Calculated properties

Formula  Space group  Case  Functional  Mean density of states in a window of roughly ±0.4 eV centred on EF [states/eV per atom]
Sn2S2SeTe  P3m1  neutral Te vacancy, 24-atom cell  r²SCAN+D3(BJ)  0.239